IGZO (R3m), Ce on the Zn site (CeZn), ordered model, charge +2 by HSE06 (remark: its small supercell probably lowers the symmetry) -> distance between Ce and its nearest O neighbour 2.09 Å, spring constant for stretching between cerium and the closest oxygen atom 10.2 eV/Å², Ce–O distance to the 2nd nearest O atom 2.10 Å, radial Ce–O force constant kr (2nd closest neighbouring O atom) 10.8 eV/Å², distance from Ce to each of its 3rd to 4th closest O neighbors 2.12 Å, k_stretch(Ce–O) for the 3rd–4th nearest O 10.1 eV/Å²